First-principles data

At the DFT-r2SCAN level, Rb2Sc2Bi2Te (I4/mmm) shows a formation energy of -0.77 eV per atom.
At the r2SCAN+D3(BJ) level, C$_5$H$_8$Cl$_8$Ta$_2$O$_5$ (P2$_1$/c, no. 14) shows a formation energy of -1.10 eV per atom.
According to RPA@r2SCAN, CoRuMo (P2$_1$/m, no. 11) (remark: doubtful: it includes the strain energy of another functional's geometry) has a formation energy of 0.09 eV per atom.
At the DFT-HSE06 level, TaNiGe (P-62m) (remark: doubtful: it includes the strain energy of another functional's geometry) shows a formation energy of -0.42 eV per atom.
At the DFT-PBEsol level, CdAlHg$_6$Ca$_8$ (Cmmm, no. 65) shows a formation energy of -0.54 eV per atom.
According to DFT (LDA), Cu$_{21}$AuIr$_2$ (P2/m, no. 10) (remark: doubtful: it includes the strain energy of another functional's geometry) has a formation energy of 0.08 eV per atom.
According to RPA@r2SCAN, AlCdSbTe (R3m, no. 160) has a formation energy of -0.41 eV per atom.
According to SevenNet-0 (machine-learned potential), 2H-LiTaSe2 (P63/mmc) has a formation energy of -0.98 eV per atom.
According to r2SCAN+SOC, AuSn4Sb (R-3m) has a formation energy of 0.07 eV per atom.
At the BEEF-vdW level, Mo$_2$Y$_5$Se$_{12}$ (C2/m, no. 12) (remark: doubtful: it includes the strain energy of another functional's geometry) shows a formation energy of -1.27 eV per atom.
According to MACE-MPA-0 (machine-learned potential), As$_4$Al$_2$NSb$_5$ (Pm, no. 6) (remark: doubtful: it relaxed to a cell whose proportions differ from the given one's by over 8%) has a formation energy of 0.25 eV per atom.
According to DFT-PBEsol, Ca5Ga4Ge (P4/mmm) has a formation energy of -0.47 eV per atom.
At the rVV10 level, TaHf$_2$Te$_6$ (C2/m, no. 12) shows a formation energy of -0.56 eV per atom.
According to DFT-HSE06, Sc$_5$Sb$_4$S (I4/mmm, no. 139) has a formation energy of -1.28 eV per atom.
At the DFT-r2SCAN level, Li$_4$CaP$_2$ (R-3m, no. 166) shows a formation energy of -0.98 eV per atom.
According to BLYP, Hf$_2$Al$_2$O$_7$ (C2/m, no. 12) (remark: doubtful: it includes the strain energy of another functional's geometry) has a formation energy of -3.32 eV per atom.
According to DFT-r2SCAN, Ni$_9$Co$_2$Mn (I4/mmm, no. 139) (I4/mmm order with 67% unlike pairs) has a formation energy of -0.07 eV per atom.
At the DFT-PBEsol level, Bi$_4$Al$_4$GaInP$_2$ (Cm, no. 8) shows a formation energy of -0.01 eV per atom.
At the r2SCAN+SOC level, AuMgBa$_6$ (I4/mmm, no. 139) shows a formation energy of -0.16 eV per atom.
At the DFT-PBEsol level, CrNb$_2$Si$_6$ (C222, no. 21) shows a formation energy of -0.54 eV per atom.
According to DFT-HSE06, PbIn$_2$Ca (P4/mmm, no. 123) has a formation energy of -0.35 eV per atom.
At the DFT (LDA) level, In$_5$AgNi$_3$ (I-4m2, no. 119) shows a formation energy of -0.03 eV per atom.
According to optB88-vdW, WB2 (R-3m) (remark: doubtful: it includes the strain energy of another functional's geometry) has a formation energy of -0.33 eV per atom.
At the DFT-HSE06 level, MnNaCsCl$_4$Br$_2$ (I-4m2, no. 119) shows a formation energy of -1.33 eV per atom.